Calculated properties

crystal & symmetry & system & theory & remark & result \\
\hline
CrGe2La6S14 & P1 & - & DFT (r2SCAN) & - & La-projected mean phonon frequency 108 1/cm; Cr-projected mean phonon frequency 162 1/cm; Ge-projected mean phonon frequency 213 1/cm; S-projected mean phonon frequency 228 1/cm \\
Cs2CuF4 & Cmce & - & DFT (r2SCAN) & - & specific heat at constant volume at 298 K 0.393 J/(g K) \\
AsCa3Sb & Pmmn & - & hybrid DFT (HSE06) & - & ε_inf 8.20; RI 2.86; optical birefringence 0.093; electronic zero-frequency reflectivity R(0) 0.233; electronic polarizability αe 25.0 Å³ per formula unit \\
N2O3Ti3 & Cm & evaluated at temperature T = 300 K & DFT (r2SCAN) & - & frequency at which the normalised accumulated lattice thermal conductivity for 100 nm crystallites reaches 50% 106 1/cm; frequency at which the normalised accumulated lattice thermal conductivity for 100 nm crystallites reaches 90% 290 1/cm \\
Ag2HgS3SeSi & Cm & positive charge carriers (holes) & HSE06 with spin–orbit coupling & - & maximum S²σ/τ at 300 K 10 ×10¹⁰ W/(m K² s); maximum S²σ/τ at 600 K 23 ×10¹⁰ W/(m K² s); maximum S²σ/τ at 900 K 36 ×10¹⁰ W/(m K² s) \\
Ag2BaGe2 & I4/mmm & - & DFT (r2SCAN) & - & a-axis resistivity at 300 K 22 μΩ cm; electrical resistivity along the c axis at 300 K 12 μΩ cm \\
InSr & Fdd2 & positive charge carriers (holes) & r2SCAN with spin–orbit coupling & The undoped crystal's own electrons and holes change the coefficient by 10 μV/K or more up to 10²⁰ per cm³ at 300 K, up to 10²¹ at 600 K and up to 10²¹ at 900 K, and the second set's often at heavier doping and lower temperature too. Those values, of which some even have their sign reversed, hang on the overlap, and on giving electrons and holes the same relaxation time. r2SCAN can close a real gap. HSE06 gives these bands no gap & Seebeck coefficient S at T = 900 K and doping concentration 1e+18 cm⁻³ -70 μV/K; Seebeck coefficient S at T = 900 K and doping concentration 1e+19 cm⁻³ -70 μV/K; Seebeck coefficient S at T = 900 K and doping concentration 1e+20 cm⁻³ -61 μV/K; Seebeck coefficient S at T = 900 K and doping concentration 1e+21 cm⁻³ 35 μV/K \\
CrN3Zn2 & Cmc21 & - & DFT (r2SCAN) & - & one-dimensional r.m.s. amplitude of vibration of zinc atoms at 298 K 0.080 Å; one-dimensional r.m.s. amplitude of vibration of chromium atoms at 298 K 0.061 Å; one-dimensional r.m.s. amplitude of vibration of nitrogen atoms at 298 K 0.074 Å \\
NdTe & Fm-3m & - & r2SCAN+rVV10 & - & Nd-projected mean phonon frequency 84 1/cm; Te-projected mean phonon frequency 114 1/cm \\
Li3As & P63/mmc & - & r2SCAN with spin–orbit coupling & The undoped crystal's own electrons and holes change the coefficient by 10 μV/K or more up to 10¹⁸ per cm³ at 900 K, and the second set's often at heavier doping and lower temperature too. Those values hang on the gap, and on giving electrons and holes the same relaxation time. r2SCAN usually makes a gap too narrow. HSE06 gives these bands a gap of 1.08 eV & undoped electrical conductivity over relaxation time along the a axis at 600 K 0.00041 ×10¹⁸ per Ω m s; undoped electrical conductivity over relaxation time along the a axis at 900 K 0.018 ×10¹⁸ per Ω m s; undoped electrical conductivity over relaxation time along the c axis at 600 K 0.00043 ×10¹⁸ per Ω m s; undoped electrical conductivity over relaxation time along the c axis at 900 K 0.019 ×10¹⁸ per Ω m s \\
antifluorite Na2Se & - & - & r2SCAN+rVV10 & - & shortest Na–Se bond length 2.92 Å \\
Ta2GaC MAX phase & P63/mmc & - & DFT (r2SCAN) & - & ΔSC 0.10 meV; London magnetic penetration depth 47 nm; SC coherence length (ξ) 820 nm; phonon-enhanced Sommerfeld coefficient 5.3 mJ/(K² mol of formula units); DOS at EF summed over both spin channels 0.39 per eV per atom; free-carrier plasma frequency 5.0 eV \\
Pr2S5Sn & Pbam & evaluated at temperature T = 600 K & DFT (r2SCAN) & - & median group velocity vg of the heat carriers in the direction of maximum thermal conductivity 1.9 km/s; median relaxation time of heat-carrying phonons along the highest-κ direction 1.6 ps \\
RhSn & P213 & electrons & HSE06 with spin–orbit coupling & - & Seebeck coefficient S at T = 300 K and doping concentration 1e+18 cm⁻³ 33 μV/K; Seebeck coefficient S at T = 300 K and doping concentration 1e+19 cm⁻³ 32 μV/K; Seebeck coefficient S at T = 300 K and doping concentration 1e+20 cm⁻³ 32 μV/K; Seebeck coefficient S at T = 300 K and doping concentration 1e+21 cm⁻³ -18 μV/K \\
weberite-type Na2O7Te2 & - & - & DFT (r2SCAN) & - & position of the strongest Raman peak 741 1/cm; percentage share of the strongest Raman line in the spectrum's area 53; Raman scattering efficiency S of the strongest mode 610 ×10⁻⁹ per cm per sr; total Raman efficiency S_tot 1200 ×10⁻⁹ per cm per sr; orientationally averaged clamped-ion permittivity 3.52 \\
As3BrO6Pb2 & P21/m & - & DFT (r2SCAN) & - & upper limit of the phonon spectrum 787 1/cm; highest LO phonon frequency at Γ 784 1/cm; average phonon frequency 280 1/cm; Debye temperature from the mean phonon frequency 537 K; widest phononic band gap 54 1/cm; zero-point vibrational energy 52.1 meV atom⁻¹ \\
Ag2AuPS4 & Fmm2 & - & r2SCAN with spin–orbit coupling & - & undoped Seebeck coefficient at 900 K -569 μV/K \\
Y2NiPdO6 & P21/c & at 300 K & r2SCAN+U & - & cubic anharmonicity of the forces at classical thermal amplitudes as a percentage of the harmonic term 15; percent 4-phonon contribution to τ⁻¹ of heat-carrying phonons 10; Wigner coherence term as a percentage of total κL 8 \\
BaCoF6Mg & C2/c & - & r2SCAN+U & - & calculated VBM–CBM gap 3.99 eV \\
AlBa2LaS5 & Cmc21 & - & r2SCAN and r2SCAN+rVV10 & - & refractive index na (E ∥ a) 2.256; refractive index for polarisation parallel to the b-axis 2.201; index of refraction for c-polarized light 2.168 \\
S9Sb8Se3 & P-1 & Sb 3d5/2 core-level photoemission & hybrid DFT (HSE06) & - & binding energy below the valence band edge 525.81 eV \\
MnO6Pd2 & P-31m & evaluated at temperature T = 600 K & r2SCAN+rVV10 & - & median MFP of heat-carrying phonons 58 nm; median group velocity vg of the heat carriers 4.3 km/s; median lifetime of the phonons responsible for heat conduction 11 ps \\
ScV2Ga4 & I4/mmm & - & DFT (r2SCAN) & without LO-TO splitting & highest phonon wavenumber at q = 0 (without LO–TO splitting) 298 1/cm \\
dolomite-type C2CaCoO6 & - & evaluated at temperature T = 300 K & r2SCAN+U & - & upper cut-off frequency enclosing 50% of the integrated spectral thermal conductivity κ(ω) 82 1/cm; upper cut-off frequency enclosing 90% of the integrated spectral thermal conductivity κ(ω) 201 1/cm \\